We ran r2SCAN meta-GGA on triclinic NiPt in P-1 and found that its log moment slope with log volume is 0.79 and its hydrostatic bulk modulus is 219 GPa.
When tetragonal Sr2MnNi3As4 in P-4m2 is calculated with r2SCAN meta-GGA, the log moment slope with log volume is 0.58 and the hydrostatic bulk modulus is 88.0 GPa.
We ran r2SCAN meta-GGA on FePt6In in P4/mmm and found that its log moment slope with log volume is 0.26 and its hydrostatic bulk modulus is 232 GPa.
When Ta5FeRu4 in P4/mmm is calculated with r2SCAN meta-GGA, the log moment slope with log volume is 1.05 and the hydrostatic bulk modulus is 250 GPa.
When Ca4P in Pm-3m is calculated with r²SCAN+rVV10, the log moment slope with log volume is -0.35 and the hydrostatic bulk modulus is 30.0 GPa.
When Ag5Mg3F12 in P-62m is calculated with r2SCAN meta-GGA, the log moment slope with log volume is 1.30 and the hydrostatic bulk modulus is 77.9 GPa.
When Y3FeGa3Ge2 in P-62m is calculated with r2SCAN meta-GGA, the log moment slope with log volume is 1.19 and the hydrostatic bulk modulus is 85.2 GPa.
We ran r2SCAN meta-GGA on hexagonal Ag2NbVS4 in P-6m2 and found that its log moment slope with log volume is 3.95 and its hydrostatic bulk modulus is 76.6 GPa.
We ran r2SCAN meta-GGA on tetragonal CrPd4Cu in P4/mmm and found that its log moment slope with log volume is 0.84 and its hydrostatic bulk modulus is 169 GPa.
We ran r2SCAN meta-GGA on ScCrMn in I212121 and found that its log moment slope with log volume is 0.92 and its hydrostatic bulk modulus is 60.1 GPa.
We ran r2SCAN meta-GGA on cubic MnPd7 in Fm-3m and found that its log moment slope with log volume is 0.35 and its hydrostatic bulk modulus is 174 GPa.
When Cr3CoRh4 in I4/mmm is calculated with r2SCAN meta-GGA, the log moment slope with log volume is 1.34 and the hydrostatic bulk modulus is 193 GPa.
We ran r2SCAN meta-GGA on monoclinic VCr3Mn2 in Cm and found that its log moment slope with log volume is 1.44 and its hydrostatic bulk modulus is 81.9 GPa.
We ran r2SCAN meta-GGA on monoclinic Sc8IrZn2 in C2/m and found that its log moment slope with log volume is 1.13 and its hydrostatic bulk modulus is 75.2 GPa.
We ran r2SCAN meta-GGA on cubic AlCr4S8 in F-43m and found that its log moment slope with log volume is 0.48 and its hydrostatic bulk modulus is 72.2 GPa.
When orthorhombic Sc4Co3Pt in Pmmm is calculated with r2SCAN meta-GGA, the log moment slope with log volume is 1.71 and the hydrostatic bulk modulus is 113 GPa.